Computed values

| Formula | System | Method | Remark | Result |
|---|---|---|---|---|
| amorphous In2O3 | In atom (bonded to 5 O at 2.05 to 2.28 Å) (the lower in coupling of 2 such), defect-free, quenched sample 5 | r2SCAN meta-GGA | such values missed their lab check, which had only other elements; a learned potential made the glass | quadrupole coupling constant C_Q of ¹¹⁵In -150 MHz; quadrupolar asymmetry 0.64 |
| amorphous mixed oxide of indium, gallium and zinc in the atomic proportions 10:1:1 | In atom (bonded to 5 O; 2.88 Å from the defect) at an O vacancy (charge +2; the missing O was bonded to 2 In and 1 Zn; nearest metals Zn at 2.2 Å, In at 2.3 Å, In at 2.9 Å, Ga at 3.0 Å and In at 3.6 Å) | LAK on r²SCAN geometries | such values missed their lab check, which had only other elements; a learned potential made the glass | quadrupole coupling constant C_Q of ¹¹⁵In 372 MHz |